First-principles data

crystal, functional, remark, result
amorphous 50Ta2O5·30Nb2O5·20Bi2O3, r2SCAN+rVV10, a learned potential made the glass, optical dielectric constant 4.47; static dielectric constant 21.4
amorphous Sn34Ga33Zn33 oxide, r2SCAN+rVV10, a learned potential made the glass; this method failed its lab check; its conductivities tend to be low, AF thermal conductivity at 100 K 0.453 W m⁻¹ K⁻¹; AF thermal conductivity at 150 K 0.600 W m⁻¹ K⁻¹; AF thermal conductivity at 200 K 0.701 W m⁻¹ K⁻¹; AF thermal conductivity at 250 K 0.771 W m⁻¹ K⁻¹; AF thermal conductivity at 400 K 0.879 W m⁻¹ K⁻¹; AF thermal conductivity at 500 K 0.912 W m⁻¹ K⁻¹